Calculated properties

Compound, Space group, System, Functional, Result
W2Mo5N7, P-6m2, -, DFT (LDA), density of states within about 0.4 eV of the Fermi energy 0.564 states/eV per atom
ZrMoSn2S4Se4, P3m1, -, LAK, density of states within about 0.4 eV of the Fermi energy 0.329 states/eV per atom
Hf2W5N7, C2/m, on the lattice of Hf2Nb5N7, DFT-PBE, density of states within about 0.4 eV of the Fermi energy 0.320 states/eV per atom
Si2CGe, Cm, "+2% biaxial strain in the (001) plane, other dimensions held", DFT-PBEsol, density of states within about 0.4 eV of the Fermi energy 0.116 states/eV per atom; mean in-plane normal stress in the tension-positive convention 5.214 GPa
WVO4, Cmmm, spins alternating (010) planes, vdW-DF2, density of states within about 0.4 eV of the Fermi energy 0.575 states/eV per atom; largest on-site spin moment 1.745 μ_B; energy difference E − E_FM (reference initialized as FM) 38.60 meV per V atom
RhIrO4, Pmn21, +2.25% uniaxial strain along [100], DFT-r2SCAN, density of states within about 0.4 eV of the Fermi energy 0.499 states/eV per atom
Ti2W2AlC3, P3m1, -1% uniaxial strain along [0001], DFT-r2SCAN, density of states within about 0.4 eV of the Fermi energy 0.276 states/eV per atom; strain energy per atom 1.297 meV/atom; longitudinal stress in uniaxial tension (+) or compression (−) -3.314 GPa
TaNbO4, P21/c, -1.5% uniaxial strain along [100], DFT-PBE, density of states within about 0.4 eV of the Fermi energy 0.428 states/eV per atom